Calculated properties

formula & symmetry & system & functional & remark & result \\
\hline
MgSnAs$_2$ & R3m & (11$\bar{2}$0) surface, 4.3 Å thick film & PBE & - & mean NN distance 2.555 Å; separation of the film's two opposite outermost atomic planes 3.005 Å; minimum interatomic distance 2.531 Å \\
Sn$_2$STe$_3$ & P2/m & - & PBE+D3(BJ) & - & Te–neighbour distance averaged over the 3 closest atoms 2.984 Å \\
SiGe3C4 & - & sheet & PBE & doubtful: the cell and its end members may not have kept one structure & ΔE$_{mix}$ vs. isostructural 2D SiC and 2D GeC 4.048 meV atom⁻¹ \\
Hf$_2$RuNi & P4/mmm & (110) surface, 9.1 Å thick film & PBE & - & DOS within ~0.2 eV of E$_F$ 0.827 states/eV per atom \\
GeSnO$_4$ & Cmmm & neutral antisite Ge on the Sn sublattice (GeSn), 24-atom cell, chemical potentials of the pure elements & MACE-MPA-0 (machine-learned potential) & - & formation enthalpy 0.25 eV \\
PbBi & P4/mmm & (110) surface, 12.2 Å thick film & PBE & - & DOS within ~0.2 eV of E$_F$ 0.594 states/eV per atom \\
SnSi$_3$ & P$\bar{3}$m1 & (10$\bar{1}$0) surface, hydrogen-terminated film, 3.5 Å thick & revTPSS & - & electron affinity 3.54 eV \\
Ge$_2$BiSbTe$_5$ & Cm & neutral F at an interstitial site ($\mathrm{F_{i}}$), 36-atom cell, chemical potentials of the pure elements & r2SCAN & doubtful: it includes the strain energy of another functional's geometry & formation enthalpy -1.36 eV \\